We ran GFN1-xTB (tight binding) on InAlP2 (Ima2) and found that its total energy with respect to the R3m-ordered phase is 1.342 meV per atom.